First-principles data

Task: estimate the TASK result for C_2O≡Si• near the interface of SiO2 on 3C-SiC(001) (0.7 Å into the 3C-SiC from interface 1) (remark: one site in one model; the same calculation in HSE06 failed its lab check).
Answer: transition level above valence band of 3C-SiC (+1/0) 1.19 eV